compound; system; theory; remark; result
P in place of one Si atom 2.7 Å below the Si-terminated hexagonal MoSi2(10-11) surface; -; rev-vdW-DF2; this method missed its lab check on pure metals; "substitution energy (P taken from gaseous PH3 minus 3/2 H2, Si returned to solid Si) -0.17 eV; segregation energy (from the like site 4.5 Å deep, negative if this site is favored) -0.09 eV"
IrAl(110) slab with one Pt atom substituted at the Al site 4.4 Å below its Al/Ir-terminated surface; -; rev-vdW-DF2; this method missed its lab check on pure metals; substitution energy (Pt taken from solid Pt, Al returned to solid Al) 3.43 eV
substitutional In at the Cu site 1.0 Å below the Al-terminated θ-CuAl₂(001) surface; In moves off-site on relaxation; BEEF-vdW on rescaled rev-vdW-DF2 geometries; the same calculation in rev-vdW-DF2 missed its lab check on pure metals; "substitution energy (In taken from gaseous InH3 minus 3/2 H2, Cu returned to solid Cu) -1.25 eV; segregation energy (from the like site 3.5 Å deep, negative if this site is favored) -1.25 eV"
C in place of one Al atom 2.2 Å below the Al/Rh-terminated RhAl(110) surface; C relaxes off the site; RPBE on rescaled rev-vdW-DF2 geometries; "the same calculation in rev-vdW-DF2 missed its lab check on pure metals; run without spin, though it may be magnetic"; "substitution energy (C taken from gaseous CH4 minus 2 H2, Al returned to solid Al) 5.69 eV; segregation energy (from the like site 4.3 Å deep, negative if this site is favored) -0.85 eV"
substitutional Ru at a top-layer Sc site of the Sc-terminated ScSi(010) surface; axes c < a < b; BEEF-vdW on rescaled rev-vdW-DF2 geometries; the same calculation in rev-vdW-DF2 missed its lab check on pure metals; substitution energy (Ru taken from solid Ru, Sc returned to solid Sc) 1.17 eV
Sn_Ru defect 0.7 Å below the Ru(101̄0) surface; Sn moves off-site on relaxation; BEEF-vdW on rescaled rev-vdW-DF2 geometries; the same calculation in rev-vdW-DF2 missed its lab check on pure metals; "substitution energy (Sn taken from solid α-Sn, Ru returned to solid Ru) -1.20 eV; segregation energy (from the like site 4.6 Å deep, negative if this site is favored) -1.94 eV"
single Al_Si defect 3.0 Å beneath the Si-terminated NiSi₂(111) surface; -; RPBE on rescaled rev-vdW-DF2 geometries; the same calculation in rev-vdW-DF2 missed its lab check on pure metals; "substitution energy (Al taken from solid Al, Si returned to solid Si) -0.77 eV; segregation energy (from the like site 4.6 Å deep, negative if this site is favored) -0.03 eV"
Mg_Nb defect 0.7 Å beneath the Si-terminated (101̄2) surface of NbSi₂; -; BEEF-vdW on rescaled rev-vdW-DF2 geometries; the same calculation in rev-vdW-DF2 missed its lab check on pure metals; "substitution energy (Mg taken from solid Mg, Nb returned to solid Nb) 0.97 eV; segregation energy (from the like site 4.1 Å deep, negative if this site is favored) -2.00 eV"
Ni/Si-terminated NiSi(111) with one Si atom 0.3 Å below the surface replaced by C; axis convention b < a < c; rev-vdW-DF2; this method missed its lab check on pure metals; "substitution energy (C taken from gaseous CH4 minus 2 H2, Si returned to solid Si) 3.57 eV; segregation energy (from the like site 4.9 Å deep, negative if this site is favored) -0.65 eV"
Ga_Al defect 2.4 Å below the Al(111) surface; -; rev-vdW-DF2; this method missed its lab check on pure metals; "substitution energy (Ga taken from gaseous GaH3 minus 3/2 H2, Al returned to solid Al) -1.42 eV; segregation energy (from the like site 4.7 Å deep, negative if this site is favored) -0.03 eV"
C in place of one Ti atom in the top plane of the Si/Ti-terminated C54-TiSi2(131) surface; c > b > a cell setting, C does not stay on the site when relaxed; BEEF-vdW on rescaled rev-vdW-DF2 geometries; "the same calculation in rev-vdW-DF2 missed its lab check on pure metals; metastable, as the impurity lies lower away from the site"; "substitution energy (C taken from gaseous CH4 minus 2 H2, Ti returned to solid Ti) 4.18 eV; segregation energy (from the like site 4.6 Å deep, negative if this site is favored) -2.19 eV"
P in place of one W atom 1.2 Å below the Si-terminated tetragonal WSi2(112) surface; P relaxes off the site; RPBE on rescaled rev-vdW-DF2 geometries; the same calculation in rev-vdW-DF2 missed its lab check on pure metals; "substitution energy (P taken from gaseous PH3 minus 3/2 H2, W returned to solid W) 1.90 eV; segregation energy (from the like site 5.1 Å deep, negative if this site is favored) -2.15 eV"
Mo_W defect 4.4 Å below the W(110) surface; -; rev-vdW-DF2; this method missed its lab check on pure metals; substitution energy (Mo taken from solid Mo, W returned to solid W) -0.03 eV
substitutional aluminum on an zirconium site in a-Cu₅₀Zr₅₀; avg. over sites; PBEsol on r²SCAN geometries; "not checked against measurements; a learned potential made the glass; only 1 site gave a value"; substitution energy (against bulk Al and bulk Zr) -0.48 eV
single W-for-Pd substitution in the uppermost atomic plane of Pd(100); -; RPBE on rescaled rev-vdW-DF2 geometries; the same calculation in rev-vdW-DF2 missed its lab check on pure metals; "substitution energy (W taken from solid W, Pd returned to solid Pd) -0.27 eV; segregation energy (from the like site 3.9 Å deep, negative if this site is favored) 1.06 eV"
single Sb_Si defect 6.1 Å beneath the Si-terminated CoSi₂(111) surface; -; RPBE on rescaled rev-vdW-DF2 geometries; "the same calculation in rev-vdW-DF2 missed its lab check on pure metals; the thin clean slab is slightly more stable with its upper planes slid"; substitution energy (Sb taken from gaseous SbH3 minus 3/2 H2, Si returned to solid Si) 0.71 eV
Zn_Ir defect 2.2 Å below the Ir(111) surface; -; BEEF-vdW on rescaled rev-vdW-DF2 geometries; the same calculation in rev-vdW-DF2 missed its lab check on pure metals; "substitution energy (Zn taken from solid Zn, Ir returned to solid Ir) -0.26 eV; segregation energy (from the like site 4.4 Å deep, negative if this site is favored) -0.40 eV"
Al/Sc-terminated Al₃Sc(111) with one Sc atom 4.9 Å below the surface replaced by Mo; -; rev-vdW-DF2; this method missed its lab check on pure metals; substitution energy (Mo taken from solid Mo, Sc returned to solid Sc) 1.48 eV
CoSi(100) slab with one Ge atom substituted at the Co site 0.1 Å below its Co/Si-terminated surface; -; BEEF-vdW on rescaled rev-vdW-DF2 geometries; "the same calculation in rev-vdW-DF2 missed its lab check on pure metals; the clean slab may be magnetic"; substitution energy (Ge taken from solid Ge, Co returned to ferromagnetic solid Co) 0.42 eV
Al/Ru-terminated RuAl(110) with one Ru atom 2.1 Å below the surface replaced by O; O moves off-site on relaxation; RPBE on rescaled rev-vdW-DF2 geometries; the same calculation in rev-vdW-DF2 missed its lab check on pure metals; "substitution energy (O taken from gaseous H2O minus H2, Ru returned to solid Ru) 2.06 eV; segregation energy (from the like site 4.2 Å deep, negative if this site is favored) -0.79 eV"
In in place of one Si atom 1.9 Å below the Si-terminated TaSi2(10-12) surface; -; rev-vdW-DF2; this method missed its lab check on pure metals; "substitution energy (In taken from gaseous InH3 minus 3/2 H2, Si returned to solid Si) 0.11 eV; segregation energy (from the like site 4.2 Å deep, negative if this site is favored) 0.25 eV"
Zn in place of one Si atom in the top plane of the Si-terminated MnP-type RhSi(011) surface; axis convention b < a < c; RPBE on rescaled rev-vdW-DF2 geometries; the same calculation in rev-vdW-DF2 missed its lab check on pure metals; "substitution energy (Zn taken from solid Zn, Si returned to solid Si) 0.74 eV; segregation energy (from the like site 4.2 Å deep, negative if this site is favored) -0.77 eV"
substitutional rhodium on an tantalum site in a-Ru₅₀Ta₅₀; avg. over sites; RPBE on r²SCAN geometries; "not checked against measurements; a learned potential made the glass; only 2 sites gave a value"; substitution energy (against bulk Rh and bulk Ta) -0.11 eV
substitutional rhodium on an zirconium site in a-ZrB₂; avg. over sites; PBEsol on r²SCAN geometries; "not checked against measurements; a learned potential made the glass"; substitution energy (against bulk Rh and bulk Zr) 1.41 eV
Al/Co-terminated CoAl(110) with one Co atom 4.1 Å below the surface replaced by Mg; -; rev-vdW-DF2; this method missed its lab check on pure metals; substitution energy (Mg taken from solid Mg, Co returned to ferromagnetic solid Co) 2.41 eV
Sb in place of one Ti atom 2.2 Å below the Ti(0001) surface; -; rev-vdW-DF2; "this method missed its lab check on pure metals; magnetic, but relaxed without spin"; substitution energy (Sb taken from gaseous SbH3 minus 3/2 H2, Ti returned to solid Ti) -2.37 eV
substitutional molybdenum on an nickel site in a-Ni₅₀Ta₅₀; avg. over sites; r2SCAN meta-GGA; "not checked against measurements; a learned potential made the glass; only 2 sites gave a value"; substitution energy (against bulk Mo and bulk Ni) 1.10 eV
single Si-for-Ta substitution in the uppermost atomic plane of Ta(110); -; r²SCAN+rVV10 on rescaled rev-vdW-DF2 geometries; the same calculation in rev-vdW-DF2 missed its lab check on pure metals; "substitution energy (Si taken from solid Si, Ta returned to solid Ta) -1.31 eV; segregation energy (from the like site 4.6 Å deep, negative if this site is favored) -0.68 eV"
B_Rh defect 3.7 Å below the Rh(100) surface; B moves off-site on relaxation; RPBE on rescaled rev-vdW-DF2 geometries; the same calculation in rev-vdW-DF2 missed its lab check on pure metals; substitution energy (B taken from gaseous BH3 minus 3/2 H2, Rh returned to solid Rh) 0.26 eV
substitutional ruthenium on an tantalum site in a-Ta₇₅Si₂₅; avg. over sites; r2SCAN meta-GGA; "not checked against measurements; a learned potential made the glass"; substitution energy (against bulk Ru and bulk Ta) -0.75 eV
single Ge_Al defect 4.0 Å beneath the Al-terminated Al₃Ta(110) surface; -; r²SCAN+rVV10 on rescaled rev-vdW-DF2 geometries; the same calculation in rev-vdW-DF2 missed its lab check on pure metals; substitution energy (Ge taken from solid Ge, Al returned to solid Al) 0.45 eV
substitutional aluminum on an tantalum site in a-Cu₅₀Ta₅₀; avg. over sites; r2SCAN meta-GGA; "not checked against measurements; a learned potential made the glass; only 2 sites gave a value"; substitution energy (against bulk Al and bulk Ta) -0.47 eV